Calculated properties

YZr2In intermetallic (Cmcm) | r2SCAN | avg. Bader charge (Y): 1.57 e | avg. Bader charge (Zr): 0.31 e | avg. Bader charge (In): -2.03 e
strontium hexafluorophosphate (P-4m2) | r2SCAN+rVV10 | avg. Bader charge (Sr): 1.77 e | avg. Bader charge (P): 3.99 e | avg. Bader charge (F): -0.81 e
YCu4Sn intermetallic (F-43m) | r2SCAN | avg. Bader charge (Y): 1.61 e | avg. Bader charge (Cu): -0.33 e | avg. Bader charge (Sn): -0.28 e
TiAlB4 (Immm) | r2SCAN | avg. Bader charge (Ti): 1.51 e | avg. Bader charge (Al): 2.35 e | avg. Bader charge (B): -0.96 e
ScPtCu2 (Pmmn) | r2SCAN | avg. Bader charge (Sc): 1.63 e | avg. Bader charge (Pt): -1.31 e | avg. Bader charge (Cu): -0.16 e
C30H22Cl6N6Pd (P-1) | r2SCAN+rVV10 | avg. Bader charge (Pd): 0.85 e | avg. Bader charge (C): 0.20 e | avg. Bader charge (N): -1.26 e | avg. Bader charge (H): 0.09 e | avg. Bader charge (Cl): -0.19 e
Mg3O(OH)4 (P-3m1) | r2SCAN+rVV10 | avg. Bader charge (Mg): 1.76 e | avg. Bader charge (O): -1.50 e | avg. Bader charge (H): 0.56 e
Rb2CdCl4 (I4/mmm) | r2SCAN+rVV10 | avg. Bader charge (Rb): 0.88 e | avg. Bader charge (Cd): 1.22 e | avg. Bader charge (Cl): -0.74 e
Fe3Pd4Pt (Pmma) | r2SCAN | avg. Bader charge (Fe): 0.68 e | avg. Bader charge (Pd): -0.36 e | avg. Bader charge (Pt): -0.57 e
Cs3RhCl6 (cesium rhodium chloride) (C2/m) | r2SCAN+rVV10 | avg. Bader charge (Cs): 0.87 e | avg. Bader charge (Rh): 1.04 e | avg. Bader charge (Cl): -0.61 e
CuGaZrS3 (Cmcm) | r2SCAN | avg. Bader charge (Cu): 0.44 e | avg. Bader charge (Ga): 0.71 e | avg. Bader charge (Zr): 2.13 e | avg. Bader charge (S): -1.10 e
Sc2SbS (R-3m) | r2SCAN | avg. Bader charge (Sc): 1.59 e | avg. Bader charge (Sb): -1.56 e | avg. Bader charge (S): -1.63 e